Simulation summary

Compound	System	Theory	Remark	Energy gain on adsorption of an isolated atom, E(slab) + E(free atom) − E(adatom/slab) [eV]
Bi₁ on CH$_3$-passivated Si(111) (one CH$_3$ per top Si atom)	unreacted on the surface	HSE06+D3(BJ)//r2SCAN+rVV10	the same calculation in r2SCAN+rVV10 missed its lab check	0.24
a single Mg adatom on W(110), with half a layer of O in threefold hollows (2×1)	including any reaction with the surface	RPBE	the same calculation in r2SCAN+rVV10 missed its lab check; it reacts with the surface, and a lower structure may well be missing	1.29
a single In adatom on Pt(111)	unreacted with the surface	GGA-PBEsol	the same calculation in r2SCAN+rVV10 missed its lab check	4.05